DFT results

formula; symmetry; system; method; remark; result
Cu; Fm-3m; free-standing 1.43 nm thick (100) film, 8 atomic layers; RPBE on rescaled r2SCAN geometries; -; density of states at the Fermi level 0.315 states/(eV atom)
cobalt silicide (CoSi2); No. 225; free-standing (111) nanofilm (thickness 1.84 nm), 18 atomic layers, Si termination top and bottom, bulk-truncated d12(Si–Co) = 0.77 Å, ordered H adatoms (8.2 nm⁻²) on the top face only; RPBE on rescaled r2SCAN geometries; -; density of states at the Fermi level (per atom of the conductor) 0.406 states/(eV atom)
niobium arsenide (NbAs); No. 109; free-standing (001) nanofilm (thickness 1.18 nm), 8 atomic planes, different top and bottom terminations (top: Nb), ordered array of 8.3 N adatoms per nm² on the upper surface; PBEsol on rescaled r2SCAN geometries; -; density of states at the Fermi level (per atom of the conductor) 0.517 states/(eV atom)
molybdenum silicide (MoSi2); No. 139; free-standing (001) nanofilm (thickness 3.13 nm), 24 atomic layers thick, Si surface and Mo subsurface layers on each side, 1.29 Å apart before relaxation; PBEsol + non-self-consistent spin-orbit coupling on rescaled r2SCAN geometries; -; density of states at the Fermi level 0.176 states/(eV atom)
Nb; No. 229; freestanding [111]-oriented nanowire, 0.49 nm in diameter,, 3 atoms/cell; r²SCAN; "magnetic here, unlike the bulk, perhaps spuriously; functionals differ widely on its moments; another spin state competes"; density of states at the Fermi level 1.02 states/(eV atom)
Ir; Fm-3m; free-standing 0.97 nm diameter [110] nanowire, 14 atoms per repeat; RPBE on rescaled r2SCAN geometries; functionals differ widely on its moments; density of states at the Fermi level 1.59 states/(eV atom)
Mo; No. 229; randomly distributed substitutional Si on Mo sites, 3.0 defects per 100 lattice sites; r2SCAN on PBEsol geometries; -; density of states at the Fermi level 0.51 states/(eV atom)
TiN; Fm-3m; free-standing 1.91 nm thick (100) film, 9 atomic layers; RPBE on rescaled r2SCAN geometries; -; density of states at the Fermi level 0.417 states/(eV atom)
tantalum carbide (TaC); No. 225; randomly distributed substitutional Ti on Ta sites, defect-to-lattice-site ratio 2.9:100, corresponding to 6% of the tantalum positions; r2SCAN on PBEsol geometries; -; density of states at the Fermi level 0.29 states/(eV atom)
titanium silicide (TiSi2); No. 70; free-standing (001) nanofilm (thickness 0.64 nm), 3-atomic-layer slab with an ordered overlayer of 5.1 F atoms per nm² adsorbed on its upper surface, axes chosen so that a < b < c; RPBE on rescaled r2SCAN geometries; functionals differ widely on its moments; density of states at the Fermi level (per atom of the conductor) 0.725 states/(eV atom)
Ru-Al compound RuAl; No. 221; random distribution of interstitial oxygen, 6.1 defects per 100 lattice sites; PBEsol; -; density of states at the Fermi level 0.64 states/(eV atom)
IrAl; Pm-3m; free-standing 1.12 nm thick (111) film, 13 atomic layers, both faces Al-terminated; PBEsol on rescaled r2SCAN geometries; -; density of states at the Fermi level 0.296 states/(eV atom)